When AlPd2Ce (space group Pnma, #62) is calculated with r2SCAN meta-GGA, the mean atoms-in-molecules (AIM) charge on Ce is 1.49 e, the mean atoms-in-molecules (AIM) charge on Pd is -1.44 e and the mean atoms-in-molecules (AIM) charge on Al is 1.40 e.
We ran r2SCAN meta-GGA on Re2Cs3OF10 (space group I4/mmm, #139) and found that its magnitude of e²qQ/h at the O site is 2.64 MHz and its maximum oxygen nuclear quadrupole resonance (NQR) frequency is 0.788 MHz.
We ran r2SCAN meta-GGA on In3Pd12Mo (space group P4/mmm, #123) and found that its mean atoms-in-molecules (AIM) charge on Mo is 1.08 e, its mean atoms-in-molecules (AIM) charge on Pd is -0.30 e and its mean atoms-in-molecules (AIM) charge on In is 0.83 e.
We ran r2SCAN+U on WYSr2O6 (space group C2/m, #12) and found that its electric field gradient (EFG) Vzz at strontium nuclei is -3.57 ×10²¹ V/m², its asymmetry parameter of the electric field gradient at Sr is 0.13, its magnitude of e²qQ/h at the Sr site is 26.3 MHz, its maximum strontium nuclear quadrupole resonance (NQR) frequency is 4.38 MHz, its electric field gradient (EFG) Vzz at yttrium nuclei is 4.11 ×10²¹ V/m² and its asymmetry parameter of the electric field gradient at Y is 0.90.
When Al9Pd2Sc3 (space group Immm, #71) is calculated with r2SCAN meta-GGA, the average volume of scandium atoms by Bader partitioning is 12.2 Å3, the average volume of palladium atoms by Bader partitioning is 27.4 Å3 and the average volume of aluminum atoms by Bader partitioning is 16.6 Å3.
When GaMn2Ti5 (space group I4/mmm, #139) is calculated with r2SCAN meta-GGA, the D(EF) is 0.65 per eV per atom.
When RuTmBa2O6 (space group Fm-3m, #225) is calculated with r2SCAN meta-GGA, the mean atoms-in-molecules (AIM) charge on Ba is 1.58 e, the mean atoms-in-molecules (AIM) charge on Tm is 2.15 e, the mean atoms-in-molecules (AIM) charge on Ru is 2.14 e and the mean atoms-in-molecules (AIM) charge on O is -1.24 e.
When InZn10Mg (space group Pmmm, #47) is calculated with r2SCAN meta-GGA, the ε2^inter(3 eV) is 9.5 and the ε2^inter(5 eV) is 1.7.
When Rb3CeAc2Se6 (space group C2/m) is calculated with r2SCAN+rVV10, the ΔE to next VB (same spin) is 1.54 eV and the energy separation between the spin-up and spin-down valence-band maxima is 1.51 eV.
When Al8Fe2La (space group Pbam, #55) is calculated with r2SCAN meta-GGA, the V/N is 16.6 Å^3/atom.
We ran r2SCAN meta-GGA on PtMgSr2O6 (space group Fm-3m, #225) and found that its calculated density is 6.63 g/cm^3.
We ran r2SCAN meta-GGA on Ir2NbMg (space group I4/mmm, #139) and found that its ε1 at 633 nm is 18 and its imaginary dielectric function ε2(633 nm) is 24.